Calculated properties

HSE06 predicts that TlIn(BO3)2 [R-3] has a theoretical band-gap energy of 3.28 eV.